Crystal; Space group; Case; Theory; Longitudinal speed of sound in a polycrystal [km/s]; Transverse speed of sound in a polycrystal [km/s]; Elastic Debye temperature [K]; observed
rock salt BTi; -; -; PET-OMAD-S (machine-learned potential); 7.720; 3.898; 579.6; BTi (Pnma): Debye temperature = 662 K (calorimetric, traces of TiB2, low-temperature specific heat)
CsCl-type CaTl; Pm-3m; -; PET-OMAD-S (machine-learned potential); 2.771; 1.474; 161.5; -
Al3Rh2Ru; P-3m1; -; PBEsol; 6.870; 3.937; 552.6; -
zinc blende AsIn; F-43m; P = 1.5 GPa; PBEsol; 4.146; 2.150; 237.4; "AsIn (F-43m) at ambient pressure: longitudinal speed of sound = 4.28 km/s, transverse speed of sound = 2.35 km/s; AsIn (zincblende, F-43m) at ambient pressure: Debye temperature = 251 K (calorimetric, low-temperature limit)"